## tetragonal FeAuF4 in I4/mcm
PBE+U results
volume: 13 Å³/atom

## cubic Mo3In in Fm-3m
PET-MAD-S 1.6 (machine-learned potential) results
volume: 17 Å³/atom